DFT results

Compound  Space group  Functional  Remark  Result
HgCaF4  #123  BLYP  doubtful  direction-averaged hole mass mh (harmonic mean) 2.362 m0
Na2HfCl4Br2  I4/m  DFT (r2SCAN)  doubtful  direction-averaged hole mass mh (harmonic mean) 2.250 m0
TiAgCuFr2Se4  #21  r2SCAN+D3(BJ)-ATM  -  direction-averaged hole mass mh (harmonic mean) 0.875 m0
Mg3Sn3Se5Te  #156  DFT-PBEsol  -  direction-averaged hole mass mh (harmonic mean) 1.045 m0
Zn4SeSPo2  I-4  DFT (r2SCAN)  -  direction-averaged hole mass mh (harmonic mean) 0.182 m0
Ga2GeS  #122  DFT (r2SCAN)  -  direction-averaged hole mass mh (harmonic mean) 0.262 m0
AlSc2Rb3Sb3H3  #146  WC  doubtful  direction-averaged hole mass mh (harmonic mean) 2.348 m0
Lu2NSeF  #12  DFT (r2SCAN)  -  direction-averaged hole mass mh (harmonic mean) 0.601 m0; frequency of the highest optical mode at Γ in the computed cell 638.1 cm-1
TiNa2K2Te4  #21  TM  -  direction-averaged hole mass mh (harmonic mean) 0.981 m0
InZn2AgSe4  #121  AM05  -  direction-averaged hole mass mh (harmonic mean) 0.146 m0
ZrAgRb2OF5  #107  optPBE-vdW  -  direction-averaged hole mass mh (harmonic mean) 1.731 m0
CdAu2SiS4  #31  DFT (r2SCAN)  doubtful  direction-averaged hole mass mh (harmonic mean) 0.697 m0
BiZn3I3  #6  DFT-PBEsol  doubtful: the gap is so narrow that the bands may be inverted  direction-averaged hole mass mh (harmonic mean) 0.080 m0
Zn3MgCsP3  #25  DFT (r2SCAN)  -  direction-averaged hole mass mh (harmonic mean) 0.453 m0
LiRbSe  #187  LMBJ  doubtful  direction-averaged hole mass mh (harmonic mean) 1.374 m0
MoBiN3  #26  r2SCAN-L  -  direction-averaged hole mass mh (harmonic mean) 0.524 m0